* rhombohedral Al$_{2}$BaBi$_{2}$O$_{7}$ [R32, rhombohedral], +1.5% equibiaxial strain in (0001), other strain components zero: r²SCAN energy relative to the unstrained cell 3.982 meV/atom, mean in-plane stress, positive in tension 2.340 GPa
* Pb3CdTe4 [Pmmm], -2% biaxial strain in the (001) plane: GFN1-xTB (tight binding) energy relative to the unstrained cell 11.38 meV/atom, mean in-plane stress, positive in tension -3.133 GPa
* Cd2Hg3S3Se2 [Imm2], -1.2% biaxial strain in the (001) plane: r²SCAN energy relative to the unstrained cell 1.020 meV/atom, mean in-plane stress, positive in tension -0.506 GPa
* CdSnSb2 [I-42d], +2.4% biaxial strain in the (100) plane: SG4 energy relative to the unstrained cell 5.636 meV/atom, mean in-plane stress, positive in tension 1.124 GPa
* cubic O$_{2}$Po [Fm$\bar{3}$m, cubic], +3% equibiaxial strain in (001), other strain components zero: GGA-PBEsol energy relative to the unstrained cell 30.71 meV/atom, mean in-plane stress, positive in tension 11.39 GPa
* orthorhombic SSe$_{2}$Y$_{2}$ [Immm, orthorhombic], +3% equibiaxial strain in (100), other strain components zero: GGA-PBEsol energy relative to the unstrained cell 17.41 meV/atom, mean in-plane stress, positive in tension 3.296 GPa
* orthorhombic Ag$_{3}$La$_{2}$Pt$_{4}$Zn [C222, orthorhombic], (100) in-plane biaxial strain of +2%: SevenNet-l3i5 (machine-learned potential) energy relative to the unstrained cell 7.702 meV/atom, mean in-plane stress, positive in tension 2.926 GPa
* trigonal HfSSe [P3m1, trigonal], (0001) in-plane biaxial strain of -1.5%: PET-MAD-S 1.6+D3(BJ) (machine-learned potential) energy relative to the unstrained cell 4.938 meV/atom, mean in-plane stress, positive in tension -2.270 GPa
* tetragonal GeSi$_{2}$ [I$\bar{4}$m2, tetragonal], (001) in-plane biaxial strain of -3%: r²SCAN energy relative to the unstrained cell 21.73 meV/atom, mean in-plane stress, positive in tension -5.715 GPa
* tetragonal As$_{4}$Hg$_{2}$SiSn [I$\bar{4}$, tetragonal], (001) in-plane biaxial strain of +1%: PET-MAD-S 1.6 (machine-learned potential) energy relative to the unstrained cell 1.323 meV/atom, mean in-plane stress, positive in tension 0.776 GPa
* rock-salt MgSe [Fm-3m], +1.2% uniaxial strain along [001]: GGA-PBEsol energy relative to the unstrained cell 0.764 meV/atom, uniaxial stress, positive in tension 1.303 GPa
* rhombohedral CaNi$_{4}$O$_{8}$ [R$\bar{3}$m, rhombohedral], (0001) in-plane biaxial strain of +1%: SevenNet-l3i5 (machine-learned potential) energy relative to the unstrained cell 1.579 meV/atom, mean in-plane stress, positive in tension 2.066 GPa